[DFT-r2SCAN] Ca-Ga-Al compound CaGa₂Al₂ in I4/mmm, #139: PDOS(EF) of calcium 3d orbitals per eV per atom of Ca = 0.26, PDOS(EF) of gallium 4s orbitals per eV per atom of Ga = 0.11, PDOS(EF) of gallium 4p orbitals per eV per atom of Ga = 0.22, PDOS(EF) of aluminum 3p orbitals per eV per atom of Al = 0.17